First-principles data

Formula & Method & Remark & Result \\
\hline
A-type Nd2O3(0001)/trigonal CaMg2As2(0001) interface & r2SCAN+rVV10 with HSE06 band edges & 4f levels left out & valence band offset (Nd2O3 relative to CaMg2As2) -2.84 eV; conduction band offset (Nd2O3 relative to CaMg2As2) 0.593 eV \\
F-43m CdS(100) on Fm-3m CsF(100) & r2SCAN+rVV10 with HSE06 band edges & - & valence band offset (CdS relative to CsF) 2.47 eV; conduction band offset (CdS relative to CsF) -2.76 eV \\